DFT results

1. CsCl-type LiBr: DFT (LDA) E − EWZ 244.8 meV/atom